First-principles data

formula & symmetry & case & theory & result \\
\hline
PdPt$_6$Li & P4/mmm, tetragonal & -2% uniaxial strain along [001] & rSCAN & electronic DOS in a window of about ±0.2 eV centered on the Fermi energy 0.982 states/eV per atom \\
Hf3Zr2CN4 & R3m & - & MACE-MPA-0 (machine-learned potential) & arithmetic mean of the Voigt and Reuss shear moduli 150.5 GPa; VRH Young's modulus 379.1 GPa; second-order elastic constant C$_{11}$ 459.0 GPa; second-order elastic constant C$_{12}$ 159.4 GPa; second-order elastic constant C$_{13}$ 174.7 GPa; second-order elastic constant C$_{33}$ 430.8 GPa \\